1. CsNaB2Cl8 in P-3, no. 147: HSE06 computed band gap 7.48 eV
2. C9H10HoNO9 in P-1, no. 2: HSE06 (remark: 4f levels left out) computed band gap 3.73 eV
3. C2H8N8O6Sr in C2/c, no. 15: HSE06 computed band gap 4.60 eV
4. BaAgPuTe3 in Cmcm, no. 63: HSE06 computed band gap 1.05 eV
5. CaNiGaSi in R3m, no. 160: r2SCAN computed band gap 0.00 eV
6. K(H2SO4)(HSO4) in P21/c: HSE06 computed band gap 7.73 eV
7. RbScCr2O8 in P-3m1, no. 164: r2SCAN computed band gap 2.64 eV
8. CaCuPtO4 in C2/c, no. 15: HSE06 computed band gap 2.84 eV
9. RbSnBrCl2 in P21/m, no. 11: HSE06 computed band gap 3.54 eV
10. NiPt(BO3)2 in R-3: r2SCAN+U computed band gap 2.58 eV
11. Zr4O5N2 in P1: HSE06 computed band gap 3.40 eV
12. Ba6As2PTe in P21/c, no. 14: HSE06 computed band gap 0.00 eV
13. Ag7Au3Al in P3m1: r2SCAN computed band gap 0.00 eV
14. CaNpCl6 in C2/m, no. 12: HSE06 computed band gap 3.56 eV
15. C12H11N3 in P21, no. 4: HSE06 computed band gap 3.25 eV
16. MgGa2O4 in P4122: HSE06 computed band gap 4.76 eV
17. CsAtCl6 in R-3m: HSE06 computed band gap 3.46 eV
18. ZnInGaO4 in Cmcm, no. 63: GW (G0W0@r2SCAN) computed band gap 3.17 eV; vs experiment: ZnInGaO4 (phase not stated): band gap 3.4 eV
19. LaIr3Si7 in R-3c: r2SCAN computed band gap 0.28 eV
20. Ba3NbAs4 in Pnma, no. 62: HSE06 computed band gap 0.00 eV
21. LaFe2In in Pmma: HSE06 computed band gap 0.00 eV
22. Rb2FeCrSe4 in Fddd, no. 70: r2SCAN+rVV10 computed band gap 0.60 eV
23. BaSrMnS3 in Cmcm, no. 63: HSE06 computed band gap 2.77 eV
24. C16H32CoN6O14 in P-1, no. 2: HSE06 computed band gap 3.90 eV
25. CaPdO3 in R-3: r2SCAN computed band gap 1.66 eV
26. Sc6Mn2Sn in Immm, no. 71: r2SCAN computed band gap 0.00 eV
27. Ba2MnTe3 in Pnma, no. 62: HSE06 computed band gap 2.03 eV
28. Cu2NiGe in I4/mmm: HSE06 computed band gap 0.00 eV
29. Cs2PtCl4 in P4/mmm, no. 123: HSE06 computed band gap 3.61 eV
30. CoF3 in C2/c: GW (G0W0@r2SCAN) computed band gap 2.71 eV
31. CaMgF4 in Cmc21, no. 36: HSE06 computed band gap 9.07 eV
32. Eu(CO3)F in C2, no. 5: HSE06 computed band gap 2.25 eV